Computed values

The O_P defect in InP (indium(III) phosphide) (charge 0, spin 1/2, about Td symmetry) was studied in HSE06 hybrid DFT, where its total spin population on the In atoms equals 0.50 electrons, its total spin population on the O atoms equals 0.09 electrons and its total spin population on the P atoms equals 0.41 electrons.
Within r2SCAN on HSE06 geometries, the S_O defect in bixbyite indium sesquioxide (Ia-3, cubic) (charge +1, spin 1/2, about C1 symmetry) (remark: this charge is never the stable one) is found to have a total spin population on the In atoms of 0.01 electrons, a total spin population on the O atoms of 0.57 electrons and a total spin population on the S atoms of 0.41 electrons.
The In_Si-Zn_Si complex in Si (silicon) (charge 0, spin 1/2, about Cs symmetry) was studied in r2SCAN on HSE06 geometries (remark: the cell is far too small for this state), where its total spin population on the In atoms equals 0.02 electrons, its total spin population on the Si atoms equals 0.92 electrons and its total spin population on the Zn atoms equals 0.06 electrons.
Within DD-PBE0 on HSE06 geometries, In on Zn's site next to a vacancy of Zn in wurtzite ZnO (P63mc) (charge 0, spin 1/2, about C1 symmetry) is found to have a total spin population on the In atoms of 0.00 electrons, a total spin population on the O atoms of 0.98 electrons and a total spin population on the Zn atoms of 0.02 electrons.